Task: estimate the DFT-r2SCAN result for Ba2IrO6(10-10) in P6_3mc (outermost layer a half-occupied layer of Ba, subsurface O).
Answer: on-site magnetic moment μ of the outermost Ir atoms 0.34 μB

Task: estimate the DFT-r2SCAN result for CoNiAl2(102) in P4/mmm (outermost layer CoNiAl2, subsurface CoNiAl2).
Answer: on-site magnetic moment μ of the outermost Co atoms 1.13 μB

Q: What does DFT-r2SCAN give for tetragonal U3Si(101) (outermost layer U, subsurface USi)?
A: The on-site magnetic moment μ of the outermost U atoms is 2.13 μB.

Task: estimate the r²SCAN+U result for the (100) surface of Mg2TiO2(BO3) in Pbam (ending in half a plane of Mg over 2 O, O, 2 O, B, Ti, Ti, B, 2 O, O, 2 O, 4 Mg and 2 O).
Answer: on-site magnetic moment μ of the outermost Ti atoms 0.68 μB

Q: What does DFT-r2SCAN give for monoclinic Cr3S4(001) (outermost layer a half-occupied layer of Cr, subsurface S)?
A: The on-site magnetic moment μ of the outermost Cr atoms is 2.04 μB.

Q: What does r²SCAN+U give for the (100) surface of TmFeO3 in Pnma (ending in 2 O over Tm) (remark: 4f moments left out)?
A: The on-site magnetic moment μ of the outermost Fe atoms is 3.77 μB.

Task: estimate the DFT-r2SCAN result for Fe3Ni2(001) in Immm (outermost layer Fe, subsurface Ni, Fe and Ni).
Answer: on-site magnetic moment μ of the outermost Fe atoms 3.10 μB and on-site magnetic moment μ of the outermost Ni atoms 0.83 μB

Task: estimate the DFT-r2SCAN result for MgRu2O6(101) in P4_2/mnm (outermost layer O, subsurface RuO).
Answer: on-site magnetic moment μ of the outermost Ru atoms 0.68 μB

Q: What does DFT-r2SCAN give for CsCl-type YbPd(100) (outermost layer a half-occupied layer of Pd, subsurface Yb)?
A: The on-site magnetic moment μ of the outermost Yb atoms is 0.29 μB.

Q: What does DFT-r2SCAN give for Nb4VS8(10-10) in P6_3/mmc (outermost layer a half-occupied layer of Nb, subsurface 2 S)?
A: The on-site magnetic moment μ of the outermost V atoms is 1.70 μB.

Q: What does DFT-r2SCAN give for the (110) surface of Co2Ni in Cmcm (ending in CoNi over 2 Co)?
A: The on-site magnetic moment μ of the outermost Ni atoms is 0.92 μB and the on-site magnetic moment μ of the outermost Co atoms is 2.13 μB.

Q: What does DFT-r2SCAN give for La5Sn3(10-11) in P6_3/mcm (outermost layer La, subsurface Sn)?
A: The on-site magnetic moment μ of the outermost La atoms is 0.27 μB.

Q: What does DFT-r2SCAN give for Ti2VC2(101) in C2/m (outermost layer Ti2VC2, subsurface Ti2VC2)?
A: The on-site magnetic moment μ of the outermost V atoms is 1.00 μB.

Task: estimate the DFT-r2SCAN result for Ni5Pt3(110) in Cmmm (outermost layer a half-occupied layer of Ni, subsurface NiPt).
Answer: on-site magnetic moment μ of the outermost Ni atoms 1.04 μB and on-site magnetic moment μ of the outermost Pt atoms 0.36 μB

Task: estimate the DFT-r2SCAN result for Ti6AuGa(111) in Pm-3 (outermost layer a half-occupied layer of Au, subsurface 3 Ti).
Answer: on-site magnetic moment μ of the outermost Ti atoms 1.09 μB

Q: What does r²SCAN+U give for CrMoO4F(100) in P4/nmm (outermost layer O, subsurface CrMoO2F)?
A: The on-site magnetic moment μ of the outermost Cr atoms is 2.29 μB.

Task: estimate the DFT-r2SCAN result for GdPt4In(100) in F-43m (outermost layer a half-occupied layer of Gd, subsurface 2 Pt).
Answer: on-site magnetic moment μ of the outermost Gd atoms 7.03 μB

Q: What does DFT-r2SCAN give for La3Cr2N6(001) in I4/mmm (outermost layer N, subsurface La)?
A: The on-site magnetic moment μ of the outermost Cr atoms is 1.04 μB.

Task: estimate the DFT-r2SCAN result for NpAsS(001) in P2_1/m (outermost layer S, subsurface Np).
Answer: on-site magnetic moment μ of the outermost Np atoms 3.66 μB

Q: What does DFT-r2SCAN give for B27 FeB(001) (outermost layer FeB, subsurface FeB)?
A: The on-site magnetic moment μ of the outermost Fe atoms is 2.31 μB.

Task: estimate the r²SCAN+U result for the (110) surface of CoSO4 in Cmcm (ending in O over S and 2 O).
Answer: on-site magnetic moment μ of the outermost Co atoms 2.54 μB

Q: What does DFT-r2SCAN give for Mn3Co4Ga(101) in I4/mmm (outermost layer a half-occupied layer of Ga, subsurface Co)?
A: The on-site magnetic moment μ of the outermost Mn atoms is 3.57 μB.

Q: What does r²SCAN+U give for Ti2VO6(101) in P4_2/mnm (outermost layer a half-occupied layer of V, subsurface O)?
A: The on-site magnetic moment μ of the outermost V atoms is 0.70 μB.

Q: What does DFT-r2SCAN give for Ti4AlBi2(110) in I4/mcm (outermost layer a half-occupied layer of Bi, subsurface 2 Ti)?
A: The on-site magnetic moment μ of the outermost Ti atoms is 0.64 μB.

Q: What does r²SCAN+U give for CaNiVO(PO4)2(100) in Pnma (outermost layer a half-occupied layer of O, subsurface P, Ca, O, O, a half-occupied layer of O and V)?
A: The on-site magnetic moment μ of the outermost V atoms is 0.80 μB and the on-site magnetic moment μ of the outermost Ni atoms is 1.69 μB.

Task: estimate the r²SCAN+U result for FeSn(PO4)2(010) in P2_1/m (outermost layer 2 O, subsurface FeSnP2O4).
Answer: on-site magnetic moment μ of the outermost Fe atoms 3.37 μB

Q: What does r²SCAN+U give for the (112) surface of orthorhombic CrVO4 in Cmcm (ending in half a plane of O over half a plane of O and O)?
A: The on-site magnetic moment μ of the outermost Cr atoms is 2.27 μB.

Task: estimate the r²SCAN+rVV10 result for C2H8Br3CuNO(011) in P-1 (outermost layer Cu, subsurface OH).
Answer: on-site magnetic moment μ of the outermost Cu atoms 0.46 μB

Q: What does DFT-r2SCAN give for PrCo2B2C(101) in I4/mmm (outermost layer a half-occupied layer of Pr, subsurface Co) (remark: 4f moments left out)?
A: The on-site magnetic moment μ of the outermost Co atoms is 1.44 μB.

Task: estimate the DFT-r2SCAN result for the (21-34) surface of Gd3ScO6 in R-3 (ending in GdO over GdO and O).
Answer: on-site magnetic moment μ of the outermost Gd atoms 6.76 μB

Task: estimate the r²SCAN+U result for SrFe3(PO4)3(011) in Imma (outermost layer Sr, subsurface 2 O, a half-occupied layer of Fe, O and 2 P).
Answer: on-site magnetic moment μ of the outermost Fe atoms 3.26 μB

Q: What does r²SCAN+rVV10 give for the (001) surface of Ba2VSe4 in P21/m (ending in Ba over Se)?
A: The on-site magnetic moment μ of the outermost V atoms is 0.80 μB.